First-principles data

| compound | method | remark | energy change on forming the dimer from two monomers, per dimer [eV] |
|---|---|---|---|
| gaseous AlF2Cl | rev-vdW-DF2//r2SCAN+rVV10 | only r2SCAN+rVV10 has a lab check's verdict | -1.88 |
| gaseous InCl3 | ωB97M-V//r2SCAN+rVV10 | only r2SCAN+rVV10 has a lab check's verdict | -1.32 |
| gaseous GaF2(NMe2) | ωB97M-V//r2SCAN+rVV10 | only r2SCAN+rVV10 has a lab check's verdict | -2.64 |